Computed values

Compound & System & Theory & Remark & Isotropic part of the zinc-67 hyperfine coupling [MHz] & Zn-67 anisotropic HFCC A$_{dip}$ (A∥ = A$_{iso}$ + 2A_dip) [MHz] \\
\hline
B4 ZnO & hydrogen-nitrogen pair ($\mathrm{H_{i}}$–$\mathrm{N_{O}}$), charge +1, spin 1/2, about Cs symmetry, nucleus: Zn with 3 O at 1.89 to 1.91 Å, 1 H at 2.17 Å and 1 N at 2.30 Å, 2.3 Å from the atom with the most spin & DD-PBE0 on HSE06 geometries & the isotropic part lacks core polarization & -38.8 & 6.38 \\